Simulation summary

We ran r²SCAN on an O atom (bonded to 1 Ga and 2 Zn; 2.69 Å from the defect) at interstitial H (charge -1; as a hydroxyl; nearest metals Zn at 2.6 Å, Zn at 2.7 Å, In at 2.7 Å, In at 2.9 Å and Zn at 3.4 Å) in amorphous InGaZnO4 (remark: such values missed their lab check; a learned potential made the glass; it may ionize in a larger cell; metals trap two of the electrons, and in HSE06 such forms are almost never as stable as charge +1) and found that its ¹⁷O NMR quadrupolar coupling parameter C_Q is 3.93 MHz and its EFG asymmetry parameter η is 0.26.